DFT results

Q: What does PBEsol (partly with r2SCAN force constants) + T-matrix and Boltzmann transport give for Cl on C's site in 3C-SiC in F-43m (charge +3, no free-carrier scattering, 1e20 defects/cm³) (remark: the same calculation in r2SCAN missed its lab check on dopants that give free carriers; the defect's scattering is probably a little low; may not be converged in the phonon mesh; from a small supercell, whose images affect the defect strongly)?
A: The κ$_{lat}$ at room temperature with the defect modeled as a pure force-constant perturbation is 273 W/mK.